Simulation summary

compound & method & result \\
\hline
WOCl$_{4}$_ads + SiH$_{3}$_ads → WOCl$_{3}$_ads + SiH$_{3}$Cl_ads over W(110) & rev-vdW-DF2 & W-Cl distance in the transition state (breaking bond) 3.75 Å; Cl-Si distance in the transition state (forming bond) 2.12 Å; magnitude of the transition state's imaginary frequency (rigid slab) 54 cm-1; net Bader charge on the adsorbate in the transition state -1.86 e; zero-point correction to the forward barrier 0.02 eV \\
WCl$_{2}$* + H* → WCl* + HCl* on Si-terminated tetragonal WSi$_{2}$(112) & rev-vdW-DF2 & W-Cl distance in the transition state (breaking bond) 3.29 Å; Cl-H distance in the transition state (forming bond) 1.35 Å; magnitude of the transition state's imaginary frequency (rigid slab) 47 cm-1; net Bader charge on the adsorbate in the transition state -0.11 e; zero-point correction to the forward barrier -0.03 eV \\